Simulation summary

HSE06 run on C_Se/V_Se complex (vacancy on the opposite side of the layer) in free-standing monolayer 2H-MoSe2 finished: charge state with the lowest formation energy at midgap EF = 0.00 e, most positive thermodynamically stable charge = 0.00 e, lower end of the range of stable charges = -1 e
r²SCAN+rVV10 run on zinc ad-atom on a single freestanding sheet of 2H-phase WS2 finished: charge state with the lowest formation energy at midgap EF = 0.00 e